Compound & System & Theory & Remark & Result \\
\hline
low-density a-InGaZnO$_{4}$ (ρ = 4.75 g/cm³) & In atom (bonded to 5 O; 3.60 Å from the defect) at an O vacancy holding one H (charge +1; as H on metal; the missing O was bonded to 2 Ga and 1 Zn; nearest metals Zn at 2.0 Å, Ga at 2.5 Å, Ga at 3.3 Å, In at 3.6 Å and In at 3.7 Å) & DFT (r2SCAN) & such values missed their lab check, which had only other elements; a learned potential made the glass; includes a lasting rearrangement of the glass & C_Q(¹¹⁵In) 88 MHz; quadrupolar asymmetry 0.61 \\
amorphous In-Ga-Zn oxide (In:Ga:Zn = 4:1:1) & In atom (bonded to 6 O; 3.77 Å from the defect) at an O vacancy holding one H (charge -1; as H on metal; the missing O was bonded to 2 In, 1 Ga and 1 Zn; nearest metals Zn at 1.8 Å, In at 1.8 Å, Zn at 2.5 Å, In at 2.7 Å and In at 3.5 Å) & HSE06 on r2SCAN geometries & such values missed their lab check, which had only other elements; a learned potential made the glass; it may ionize in a larger cell; metals trap two of the electrons, and in HSE06 such forms are almost never as stable as charge +1 & C_Q(¹¹⁵In) -175 MHz \\
amorphous indium-zinc oxide (2:1 In:Zn) & In atom (bonded to 6 O at 2.11 to 2.40 Å), defect-free, quenched sample 2 & LAK on r2SCAN geometries & such values missed their lab check, which had only other elements; a learned potential made the glass & C_Q(¹¹⁵In) -183 MHz \\
In$_{2}$O$_{3}$ in the amorphous state & In atom (bonded to 5 O; 2.60 Å from the defect) at interstitial H (charge -1; as a hydroxyl; nearest metals In at 2.6 Å, In at 2.7 Å, In at 3.0 Å, In at 3.2 Å and In at 3.2 Å) & DFT (r2SCAN) & such values missed their lab check, which had only other elements; a learned potential made the glass; it may ionize in a larger cell; metals trap two of the electrons, and in HSE06 such forms are almost never as stable as charge +1; includes a lasting rearrangement of the glass & C_Q(¹¹⁵In) 255 MHz; quadrupolar asymmetry 0.50 \\
amorphous indium gallium zinc oxide with an atomic ratio of In:Ga:Zn = 5:1:3 & In atom (bonded to 6 O; to 5 O without the defect; 3.57 Å from the defect) at interstitial H (charge -1; as H on metal; nearest metals Zn at 1.7 Å, In at 1.7 Å, Zn at 2.5 Å, In at 3.1 Å and In at 3.3 Å) & HSE06 on r2SCAN geometries & such values missed their lab check, which had only other elements; a learned potential made the glass; usually not the lowest form at this charge & C_Q(¹¹⁵In) -273 MHz \\
amorphous In-Zn oxide (In:Zn = 5:1) & In atom (bonded to 5 O; 3.94 Å from the defect) at interstitial H (charge -1; as a hydroxyl; nearest metals In at 2.6 Å, In at 2.7 Å, In at 2.8 Å, In at 2.9 Å and In at 2.9 Å) & DFT (r2SCAN) & such values missed their lab check, which had only other elements; a learned potential made the glass; it may ionize in a larger cell; metals trap two of the electrons, and in HSE06 such forms are almost never as stable as charge +1; includes a lasting rearrangement of the glass & C_Q(¹¹⁵In) 99 MHz; quadrupolar asymmetry 0.42 \\
amorphous In-Ga-Zn oxide (In:Ga:Zn = 1:3:2) & In atom (neighbours O at 2.11, 2.14, 2.14, 2.16 and 2.35 Å; nearest metal Ga at 2.97 Å; 2.27 Å from the defect) at an O vacancy (charge +2; the missing O was bonded to 1 In, 1 Ga and 1 Zn; nearest metals Zn at 1.7 Å, Ga at 2.0 Å, In at 2.3 Å, Ga at 2.6 Å and Ga at 2.8 Å) & HSE06 on r2SCAN geometries & such values missed their lab check, which had only other elements; a learned potential made the glass & C_Q(¹¹⁵In) 151 MHz; quadrupolar asymmetry 0.80 \\
amorphous indium-zinc oxide (1:2 In:Zn) & In atom (bonded to 5 O at 2.09 to 2.18 Å), defect-free, quenched sample 1 & DFT (r2SCAN) & such values missed their lab check, which had only other elements; a learned potential made the glass & C_Q(¹¹⁵In) 200 MHz; quadrupolar asymmetry 0.02 \\
amorphous In-Ga-Zn oxide (In:Ga:Zn = 1:1:4) & In atom (bonded to 5 O and 1 H; to 5 O without the defect; 2.32 Å from the defect) at interstitial H (charge -1; as H on metal; nearest metals Ga at 1.5 Å, In at 2.3 Å, Zn at 2.5 Å, Zn at 2.5 Å and Zn at 3.1 Å) & DFT (r2SCAN) & such values missed their lab check, which had only other elements; a learned potential made the glass; usually not the lowest form at this charge; includes a lasting rearrangement of the glass & C_Q(¹¹⁵In) -141 MHz; quadrupolar asymmetry 0.39 \\
amorphous indium gallium zinc oxide with an atomic ratio of In:Ga:Zn = 3:1:1 & In atom (bonded to 5 O; to 6 O without the defect; 2.52 Å from the defect) at an O vacancy (charge 0; the missing O was bonded to 2 In, 1 Ga and 1 Zn; nearest metals In at 1.4 Å, Ga at 1.7 Å, Zn at 2.5 Å, In at 2.5 Å and In at 3.7 Å) & HSE06 on r2SCAN geometries & such values missed their lab check, which had only other elements; a learned potential made the glass & C_Q(¹¹⁵In) -106 MHz \\
amorphous indium gallium zinc oxide with an atomic ratio of In:Ga:Zn = 2:1:2 & In atom (bonded to 6 O; 3.28 Å from the defect) at an O vacancy (charge +2; the missing O was bonded to 3 In and 1 Zn; nearest metals In at 2.1 Å, Zn at 2.1 Å, In at 2.3 Å, In at 2.7 Å and In at 3.3 Å) & DFT (r2SCAN) & such values missed their lab check, which had only other elements; a learned potential made the glass & C_Q(¹¹⁵In) -233 MHz; quadrupolar asymmetry 0.79 \\
amorphous indium-zinc oxide (1:1 In:Zn) & In atom (bonded to 6 O at 2.12 to 2.35 Å), defect-free, quenched sample 2 & DFT (r2SCAN) & such values missed their lab check, which had only other elements; a learned potential made the glass & C_Q(¹¹⁵In) 228 MHz; quadrupolar asymmetry 0.33 \\
amorphous indium-gallium oxide (1:1 In:Ga) & In atom (bonded to 5 O; 2.50 Å from the defect) at an O vacancy (charge +2; the missing O was bonded to 4 In; nearest metals In at 2.1 Å, In at 2.2 Å, In at 2.5 Å, In at 2.7 Å and Ga at 3.7 Å) & HSE06 on r2SCAN geometries & such values missed their lab check, which had only other elements; a learned potential made the glass; the sign means little, as η is near 1 & C_Q(¹¹⁵In) 223 MHz \\
amorphous indium gallium zinc oxide with an atomic ratio of In:Ga:Zn = 2:1:1 & In atom (neighbours O at 2.16, 2.16, 2.22 and 2.34 Å; H at 1.74 Å; nearest metal In at 3.15 Å; 1.74 Å from the defect) at an O vacancy holding one H (charge +1; as H on metal; the missing O was bonded to 1 In and 2 Ga; nearest metals In at 1.9 Å, Ga at 2.4 Å, Ga at 2.7 Å, Zn at 3.2 Å and Zn at 3.3 Å) & LAK on r2SCAN geometries & such values missed their lab check, which had only other elements; a learned potential made the glass & C_Q(¹¹⁵In) -398 MHz; quadrupolar asymmetry 0.58 \\
amorphous indium gallium zinc oxide with an atomic ratio of In:Ga:Zn = 1:1:2 & In atom (bonded to 6 O; 2.46 Å from the defect) at interstitial H (charge +1; as a hydroxyl; nearest metals In at 2.5 Å, Zn at 2.5 Å, Zn at 2.5 Å, Ga at 2.9 Å and In at 3.2 Å) & DFT (r2SCAN) & such values missed their lab check, which had only other elements; a learned potential made the glass & C_Q(¹¹⁵In) 259 MHz; quadrupolar asymmetry 0.70 \\
amorphous indium gallium zinc oxide with an atomic ratio of In:Ga:Zn = 5:1:6 & In atom (bonded to 5 O; 3.98 Å from the defect) (the higher in coupling of 2 such) at an O vacancy holding two H (charge 0; as two H on metals; the missing O was bonded to 3 In; nearest metals In at 2.0 Å, In at 2.4 Å, In at 2.5 Å, In at 2.6 Å and In at 3.1 Å) & HSE06 on r2SCAN geometries & such values missed their lab check, which had only other elements; a learned potential made the glass; includes a lasting rearrangement of the glass & C_Q(¹¹⁵In) 139 MHz \\
amorphous indium gallium zinc oxide with an atomic ratio of In:Ga:Zn = 4:2:3 & In atom (bonded to 6 O at 2.11 to 2.37 Å), defect-free, quenched sample 3 & r2SCAN with semicore states & such values missed their lab check, which had only other elements; a learned potential made the glass & C_Q(¹¹⁵In) -169 MHz \\
amorphous indium gallium zinc oxide with an atomic ratio of In:Ga:Zn = 3:2:1 & In atom (bonded to 5 O; to 6 O without the defect; 3.09 Å from the defect) at interstitial H (charge +1; as a hydroxyl; nearest metals Ga at 2.4 Å, In at 2.6 Å, In at 2.9 Å, In at 2.9 Å and In at 3.1 Å) & HSE06 on r2SCAN geometries & such values missed their lab check, which had only other elements; a learned potential made the glass; includes a lasting rearrangement of the glass; the sign means little, as η is near 1 & C_Q(¹¹⁵In) -291 MHz \\
amorphous In-Ga-Zn oxide (In:Ga:Zn = 2:1:3) & In atom (bonded to 6 O; 3.95 Å from the defect) at an O vacancy (charge 0; the missing O was bonded to 2 In, 1 Ga and 1 Zn; nearest metals Ga at 1.7 Å, In at 2.1 Å, In at 2.4 Å, Zn at 2.7 Å and Zn at 2.9 Å) & DFT (r2SCAN) & such values missed their lab check, which had only other elements; a learned potential made the glass; it may ionize in a larger cell & C_Q(¹¹⁵In) 212 MHz; quadrupolar asymmetry 0.86 \\
amorphous In-Ga-Zn oxide (In:Ga:Zn = 2:2:1) & In atom (bonded to 5 O at 2.10 to 2.23 Å), defect-free, quenched sample 5 & HSE06 on r2SCAN geometries & such values missed their lab check, which had only other elements; a learned potential made the glass; the sign means little, as η is near 1 & C_Q(¹¹⁵In) -202 MHz \\
amorphous indium gallium zinc oxide with an atomic ratio of In:Ga:Zn = 10:1:1 & In atom (with a share of the trapped electrons; neighbours O at 2.13, 2.14, 2.35 and 2.55 Å; nearest metal In at 2.91 Å; 5.1 Å from the defect) at an O vacancy holding one H (charge -1; as H on metal; the missing O was bonded to 4 In; nearest metals In at 2.2 Å, In at 2.2 Å, In at 2.2 Å, In at 2.3 Å and In at 3.6 Å) & DFT (r2SCAN) & such values missed their lab check, which had only other elements; a learned potential made the glass; it may ionize in a larger cell; metals trap two of the electrons, and in HSE06 such forms are almost never as stable as charge +1 & C_Q(¹¹⁵In) 361 MHz; quadrupolar asymmetry 0.83 \\
amorphous indium-zinc oxide (1:3 In:Zn) & In atom (bonded to 4 O and 1 H; to 5 O without the defect; 1.94 Å from the defect) at an O vacancy holding one H (charge -1; as H on metal; the missing O was bonded to 1 In and 3 Zn; nearest metals Zn at 1.9 Å, Zn at 2.0 Å, Zn at 2.1 Å, In at 2.1 Å and Zn at 3.0 Å) & HSE06 on r2SCAN geometries & such values missed their lab check, which had only other elements; a learned potential made the glass; it may ionize in a larger cell; metals trap two of the electrons, and in HSE06 such forms are almost never as stable as charge +1 & C_Q(¹¹⁵In) -136 MHz \\